Computed values

| Formula | System | Functional | Remark | C_Q(¹¹⁵In) [MHz] | Asymmetry parameter of the nuclear quadrupole interaction |
|---|---|---|---|---|---|
| amorphous InGaZnO4 | In atom (bonded to 5 O; to 6 O without the defect; 2.42 Å from the defect) at an O vacancy (charge 0; the missing O was bonded to 3 In and 1 Zn; nearest metals In at 1.5 Å, In at 2.0 Å, In at 2.4 Å, Zn at 2.5 Å and Zn at 3.1 Å) | r2SCAN meta-GGA | such values missed their lab check, which had only other elements; a learned potential made the glass | -113 | 0.80 |